Computed values

## bare tetragonal SrTiO3(001), TiO2-ended, ordered monolayer of the sulfonic acid C18H38O3S (R-SO3H → RSO3* + H*, R = octadecyl, H* on a surface anion), surface density 3.3 molecules per nm², 1 in each cell
rev-vdW-DF2 results
number of gauche defects in the tails: 0 per cell
mean count of surface attachment bonds: 2 per molecule
mean molecule–substrate oxygen–titanium bond distance: 2.09 Å